First-principles data

Li4V3OF11 (P1, triclinic) was studied in r2SCAN+U (remark: without scattering by spins), where its κ_L along a at room temperature (BTE, r2SCAN+U) equals 2.15 W/(m K), its lattice thermal conductivity along the b axis at room temperature (BTE, r2SCAN+U) equals 2.32 W/(m K), its κ_L along c at room temperature (r2SCAN+U, phonon BTE) equals 1.78 W/(m K), its maximum directional κ_L at room temperature from the r2SCAN+U phonon Boltzmann transport equation equals 2.35 W/(m K) and its average κ_L at room temperature without isotope scattering (r2SCAN+U, phonon BTE) equals 2.11 W/(m K).

Within Boltzmann equation in the hybrid HSE06, Li4SrCa2Si2N6 (C2/m, monoclinic) is found to have a wave-like tunneling fraction of κ_L at room temperature from the Boltzmann transport equation with HSE06 of 11.38 %, a highest-to-lowest directional ratio of lattice thermal conductivity κ_l at room temperature obtained by solving the BTE with HSE06 of 1.28, a lattice thermal conductivity along the least conductive direction at room temperature (BTE, HSE06) of 3.44 W/(m K), an avg. phonon linewidth/frequency (300 K, BTE, HSE06) of 2.15 % and a directionally averaged HSE06 κ_L at room temperature of 3.81 W/(m K).